Simulation summary

Formula & Case & Method & Remark & Result \\
\hline
wurtzite Al0.67Sc0.33N(0001) film sandwiched between two Pt(111) electrodes under short-circuit boundary conditions & 8 cation planes thick, ordered alloy with zigzag chains of the rarer cation, fcc Pt strained to fit the film, single domain, with 1 N added for each outermost cation at its top interface, at the bottom electrode & RPBE on r2SCAN+rVV10 geometries & the same calculation in r2SCAN+rVV10 missed its lab check; an interface reacted; includes any change in the interface's bonding & n-type SBH difference between polarization states (away from minus toward the electrode) -0.34 eV \\
4H-SiC:Al (P63mc, [Al] = 3.0×10²¹ cm⁻³, 6.25% of Si sites) & neutral impurity under periodic boundary conditions, hexagonal-layer site surrounded by 4 C, site-symmetry group 3m, cell held at the undoped r2SCAN lattice, without spin-orbit coupling & r2SCAN meta-GGA & not checked against measurements; another form is close in energy, and other methods may prefer it & penetration of the Fermi level into the valence band of the impurity-free host with as many holes in a uniform negative background 0.331 eV \\
reaction Ru(MeCp)2(g) + 24 O3(g) → Ru(s) + 12 CO2(g) + 7 H2(g) + 24 O2(g) & - & r2SCAN+rVV10//rev-vdW-DF2 & this method missed its lab check, putting depositions too far uphill & electronic energy change of the reaction, ΔE -89.48 eV; thermodynamic driving force as ΔG of reaction at 200 °C, each gas at 1 bar -101.97 eV; thermodynamic driving force as ΔG of reaction at 300 °C, each gas at 1 bar -104.41 eV; thermodynamic driving force as ΔG of reaction at 400 °C, each gas at 1 bar -106.82 eV \\
aqueous-phase oxidation of Si(SiH3)F2-SiH3 (a model cluster for silicon) by HO2⁻ at the Si-Si bond & microsolvated by 3 additional H2O, c(etchant) = 1 mol/L, oxidation in multiple steps & LC-ωPBE-D3(BJ)/SMD//B3LYP-D4 & this method missed its lab check; no saddle was found, so a constrained structure stands in for it & Gibbs free energy of the first transition state (Si-O bond formation) relative to the separated reactants at 25 °C 22.8 kJ mol⁻¹ \\
oxidative attack of aqueous HO2⁻ on the Si–Ge bond of the SiF3–GeH3 cluster model of SiGe & microsolvated by 3 additional H2O, c(etchant) = 1 mol/L, oxidation in multiple steps & LC-ωPBE-D3(BJ)/SMD//B3LYP-D4 & this method missed its lab check & Gibbs free energy of the reactant complex relative to the separated reactants at 25 °C 22.5 kJ mol⁻¹; Gibbs free energy change for forming the intermediate adduct from the separated reactants at 25 °C -48.3 kJ mol⁻¹; relative Gibbs energy of TS2 at 25 °C (forming Ge–O, breaking Si–Ge and O–O, transferring H, separated reactants = 0) 14.3 kJ mol⁻¹; ΔG of the product complex vs. separated reactants (25 °C) -523.4 kJ mol⁻¹ \\
aqueous-phase hydrolysis of the Si-C linkage by H3O⁺ in the Si(CH3)2(OH)-CH3 cluster representing a low-κ organosilicate dielectric & microsolvated by 3 extra waters, 1 mol/L etchant, direct reaction without forming an adduct, not the most favorable path found & LC-ωPBE-D3(BJ)/SMD//B3LYP-D4 & this method missed its lab check; probably too high, as the hydronium must stay beside the bond & maximum Gibbs energy rise from the reactants or any minimum to a later transition state at 25 °C 164.9 kJ mol⁻¹ \\
CH3NC(CH3)NCH2 on Ni(111) & - & detailed balance with unit sticking on rev-vdW-DF2 & this method missed its lab check on binding energies & log10 of the thermal desorption rate constant k_des in s⁻¹ at 200 °C -8.2; log10 of the thermal desorption rate constant k_des in s⁻¹ at 300 °C -3.5; log10 of the thermal desorption rate constant k_des in s⁻¹ at 400 °C -0.3 \\
fluorine–antimony neutral-atom pair in isolation & zero of energy at infinitely separated atoms, lowest electronic state obtained & scalar-relativistic Hartree-Fock & not checked against measurements & interaction energy ΔE_int at 1.8 Å -2.088 eV \\